First-principles data

rev-vdW-DF2//r2SCAN+rVV10 predicts that the reaction Al-O-H* + Hf(NMe2)4 → Al-O-Hf(NMe2)3* + HNMe2 (next cycle's ligand exchange; following O-H* + AlMe3 → O-AlMe2* + CH4 and then O-AlMe2* + H2O → O-AlMe(OH)* + CH4 and then O-AlMe(OH)* + H2O → O-Al(OH)2* + CH4; the grafted Al is bonded to one O and one OH of the surface) on α-cristobalite SiO2(101) with 4.9 single silanols per nm² (1.63 nm² cell) (remark: r2SCAN+rVV10 missed its lab check on barriers; a barrierless path may exist; a higher saddle may lie on the way; a lower path may exist; other bonds change too; the starting surface has a lower form) has an activation barrier (from the adsorbed state) of 0.62 eV, a transition-state energy (relative to the separated reactants) of -1.28 eV and a reverse barrier (from the adsorbed products) of 0.78 eV.